Simulation summary

- initially bare Ge(100), with buckled dimers (p(2×2)), then modified (added O: 6.3 per nm²), recoil ejection of GeO from the surface, kick along the outward normal to the group GeO as a whole with ligands that it shared with its neighbours, which has 1 Ge-O and 1 O-Ge bonds to the surface and whose Ge is outermost, 1.28 nm² cell at 0 K: r2SCAN molecular dynamics (remark: not checked against measurements) est. post-escape outward K.E. of GeO (recoil energy 7.037 eV) 0.19 eV, est. post-escape outward K.E. of GeO (recoil energy 8.354 eV) 1.81 eV